Simulation summary

Compound, Case, Functional, Remark, Result
splitting of the Si–N linkage of Si(OSiH3)(NH2)2-NHSiH3 (a molecular model of silicon oxynitride) by the F⁻ anion in aqueous media, "3 further explicit waters, etchant at 1 mol/L, associative path", PBE0-D3(BJ)/SMD//B3LYP-D4, this method missed its lab check, "reactant-complex free energy at 25 °C, referenced to the free reactants 21.0 kJ/mol; first transition-state free energy referenced to the reactants at infinite separation (silicon–fluorine bond formation, 25 °C) 54.2 kJ/mol; relative Gibbs energy of intermediate 1 (adduct, 25 °C, separated reactants = 0) 28.7 kJ/mol; ΔG(IM2) relative to isolated reactants (adduct, T = 25 °C) 70.5 kJ/mol; Gibbs free energy change from the isolated reactants to transition state 3 (silicon–nitrogen bond scission) at 25 °C 78.1 kJ/mol; G_rel of the product complex (25 °C, reference: infinitely separated reactants) 12.4 kJ/mol"
hydrolytic Si–F scission in Si(OH)3-F by H3O⁺ under acidic aqueous conditions, "3 further explicit waters, etchant at 1 mol/L, associative path", ωB97M-V/SMD//B3LYP-D4, "this method missed its lab check; probably too high, as the hydronium must stay beside the bond", "reactant-complex free energy at 25 °C, referenced to the free reactants 29.5 kJ/mol; first transition-state free energy referenced to the reactants at infinite separation (silicon–oxygen bond formation, 25 °C) 61.2 kJ/mol; Gibbs free energy of the intermediate (adduct) relative to the separated reactants at 25 °C 60.0 kJ/mol; free energy at 25 °C of the transition state TS2 for Si–F cleavage with 2-fold H transfer relative to the reactants at infinite separation 97.9 kJ/mol; G_rel of the product complex (25 °C, reference: infinitely separated reactants) 63.0 kJ/mol"
"aqueous-phase Si–N bond cleavage by H2O, assisted by H3PO4, at the Si(NH2)2-NH linkage of the ring Si(NH2)2NH(SiH2NH) (cluster model of silicon nitride)", "3 further explicit waters, etchant at 1 mol/L, associative path", ωB97M-V/SMD//B3LYP-D4, this method missed its lab check, "reactant-complex free energy at 25 °C, referenced to the free reactants 6.1 kJ/mol; first transition-state free energy referenced to the reactants at infinite separation (silicon–oxygen bond formation, 25 °C) 11.4 kJ/mol; relative Gibbs energy of intermediate 1 (adduct, 25 °C, separated reactants = 0) -29.0 kJ/mol; ΔG(TS2, 2 H transfers) vs. separated reactants at 25 °C -24.8 kJ/mol; ΔG(IM2) relative to isolated reactants (adduct, T = 25 °C) -83.6 kJ/mol; Gibbs free energy change at 25 °C from the separated reactants to the third transition state (2 H transfers) -51.8 kJ/mol"
reaction of HF with Sc(OH)2(H2O)–OSc(OH)2(H2O) (model compound for Sc2O3) that cleaves the Sc–O linkage in aqueous solution, "3 further explicit waters, etchant at 1 mol/L, a path on which the metal first binds the new group", ωB97M-V/C-PCM//B3LYP-D4, "this method missed its lab check; includes the metal's uptake of water; the metal may hold too few waters; forms with a further bridge, which can be much lower, were left out", "reactant-complex free energy at 25 °C, referenced to the free reactants -85.5 kJ/mol; first transition-state free energy referenced to the reactants at infinite separation (scandium–fluorine bond formation, 25 °C) -52.7 kJ/mol; ΔG of the first intermediate (bond unbroken, new non-aqua ligand on the metal) vs. separated reactants at 25 °C -146.3 kJ/mol; ΔG(TS2, 2 H transfers) vs. separated reactants at 25 °C -91.0 kJ/mol; Gibbs free energy of the second intermediate (bond intact, new non-water ligand on the metal) relative to the separated reactants at 25 °C -93.8 kJ/mol; Gibbs free energy change from the isolated reactants to transition state 3 (scandium–oxygen bond scission) at 25 °C -81.3 kJ/mol"
"Si(OH)2F-SiH3 + CH3CO3H reaction (aqueous Si-Si oxidation, cluster model of Si)", "3 further explicit waters, etchant at 1 mol/L, multistep oxidation", LC-ωPBE-D3(BJ)/SMD//B3LYP-D4, this method missed its lab check, "reactant-complex free energy at 25 °C, referenced to the free reactants 16.6 kJ/mol; ΔG_TS1 vs. isolated reactants (Si–O bond making plus 2 H transfers, T = 25 °C) 49.7 kJ/mol; Gibbs free energy of the intermediate (adduct) relative to the separated reactants at 25 °C 52.9 kJ/mol; G(TS2) − G(separated reactants) for Si–O bond making, Si–Si and O–O bond breaking and H transfer at 25 °C 83.1 kJ/mol; G_rel of the product complex (25 °C, reference: infinitely separated reactants) -529.6 kJ/mol"
Ge-H oxidation of GeH(GeH3)(OH)-H (Ge cluster model) by CH3COOOH(aq), "3 further explicit waters, etchant at 1 mol/L, one-step oxidation", ωB97M-V/SMD//B3LYP-D4, this method missed its lab check, "reactant-complex free energy at 25 °C, referenced to the free reactants 18.2 kJ/mol; G_rel of the product complex (25 °C, reference: infinitely separated reactants) -364.6 kJ/mol"
the aqueous cleavage of the Si-O bond of Si(OH)3-OSi(OH)F2 (a cluster model of SiO2) by acid hydrolysis with H3O⁺, "3 further explicit waters, etchant at 1 mol/L, associative path", ωB97M-V/SMD//B3LYP-D4, "this method missed its lab check; probably too high, as the hydronium must stay beside the bond", "reactant-complex free energy at 25 °C, referenced to the free reactants 25.1 kJ/mol; relative Gibbs energy of intermediate 1 (adduct, 25 °C, separated reactants = 0) 66.1 kJ/mol; ΔG(IM2) relative to isolated reactants (adduct, T = 25 °C) 85.8 kJ/mol; G_rel of the product complex (25 °C, reference: infinitely separated reactants) 44.2 kJ/mol"
breaking of the silicon-silicon bond in Si(SiH3)F2-SiH3 (a molecular model of silicon) by the OH⁻ ion in water, "3 further explicit waters, etchant at 1 mol/L, associative path", ωB97M-V/C-PCM//B3LYP-D4, this method missed its lab check, "reactant-complex free energy at 25 °C, referenced to the free reactants 24.2 kJ/mol; ΔG_TS1 vs. isolated reactants (Si–O bond making plus 2 H transfers, T = 25 °C) 31.9 kJ/mol; relative Gibbs energy of intermediate 1 (adduct, 25 °C, separated reactants = 0) -59.1 kJ/mol; ΔG(separated reactants → TS2) for Si–Si bond cleavage at 25 °C -19.5 kJ/mol; relative free energy of the bond-cleaved second intermediate bearing a new group on its center (25 °C, sum of isolated reactants set to zero) -29.8 kJ/mol; Gibbs free energy change at 25 °C from the separated reactants to the third transition state (2 H transfers) -21.1 kJ/mol"
acid hydrolysis of the Si–N bond of Si(OH)2-NH in the Si(OH)2NH(SiH2NH)2 ring (silicon nitride cluster model) with H3O⁺ in aqueous solution, "3 further explicit waters, etchant at 1 mol/L, associative path", PBE0-D3(BJ)/SMD//B3LYP-D4, this method missed its lab check, "reactant-complex free energy at 25 °C, referenced to the free reactants 13.3 kJ/mol; first transition-state free energy referenced to the reactants at infinite separation (silicon–oxygen bond formation, 25 °C) 37.3 kJ/mol; relative Gibbs energy of intermediate 1 (adduct, 25 °C, separated reactants = 0) 25.6 kJ/mol; ΔG(IM2) relative to isolated reactants (adduct, T = 25 °C) 40.0 kJ/mol; G_rel of the product complex (25 °C, reference: infinitely separated reactants) -48.7 kJ/mol"
aqueous-phase reaction of OH⁻ with Ge(GeH3)2(OH)-GeH3 (Ge cluster model) that breaks the Ge-Ge bond, "3 further explicit waters, etchant at 1 mol/L, associative path", LC-ωPBE-D3(BJ)/SMD//B3LYP-D4, this method missed its lab check, "reactant-complex free energy at 25 °C, referenced to the free reactants 14.4 kJ/mol; Gibbs free energy difference ΔG at 25 °C of transition state 1 (Ge-O formation accompanied by H transfer) with respect to the sum of the isolated reactants 37.0 kJ/mol; relative Gibbs energy of intermediate 1 (adduct, 25 °C, separated reactants = 0) 36.1 kJ/mol; ΔG(separated reactants → TS2) for Ge–Ge bond cleavage at 25 °C 80.4 kJ/mol; relative free energy of the bond-cleaved second intermediate bearing a new group on its center (25 °C, sum of isolated reactants set to zero) 71.1 kJ/mol; free energy of the H-transfer transition state TS3 relative to the isolated reactants at 25 °C 94.0 kJ/mol"
aqueous cleavage of the Si-O bond of Si(OSiH3)2(SiH3)-OSiH3 (a cluster model of silicon's native oxide) by HF with H3O⁺, "3 further explicit waters, etchant at 1 mol/L, its parts already together, associative path", LC-ωPBE-D3(BJ)/SMD//B3LYP-D4, this method missed its lab check, "reactant-complex free energy at 25 °C, referenced to the free reactants 39.1 kJ/mol; ΔG_TS1 vs. isolated reactants (Si–F bond making plus 3 H transfers, T = 25 °C) 64.9 kJ/mol; relative Gibbs energy of intermediate 1 (adduct, 25 °C, separated reactants = 0) 50.2 kJ/mol; ΔG(IM2) relative to isolated reactants (adduct, T = 25 °C) 49.5 kJ/mol; relative free energy of TS2 at 25 °C (Si-O cleavage, separated reactants taken as zero) 61.0 kJ/mol; G_rel of the product complex (25 °C, reference: infinitely separated reactants) 25.0 kJ/mol"
Al–N bond cleavage in Al(OH)2(H2O)-NHAl(OH)2(H2O) (AlN cluster model) by acetic acid in aqueous solution, "3 further explicit waters, etchant at 1 mol/L, a path on which the metal first binds the new group", LC-ωPBE-D3(BJ)/SMD//B3LYP-D4, "this method missed its lab check; includes the metal's uptake of water; the metal may hold too few waters; forms with a further bridge, which can be much lower, were left out", "reactant-complex free energy at 25 °C, referenced to the free reactants -5.5 kJ/mol; first transition-state free energy referenced to the reactants at infinite separation (aluminum–oxygen bond formation, 25 °C) 13.9 kJ/mol; ΔG of the intermediate vs. separated reactants (bond intact, new ligand other than H2O on the metal, 25 °C) -17.8 kJ/mol; Gibbs energy of the Al–N cleavage/H-transfer transition state TS2 at 25 °C relative to the reactants at infinite separation 38.0 kJ/mol; G_rel of the product complex (25 °C, reference: infinitely separated reactants) -41.6 kJ/mol"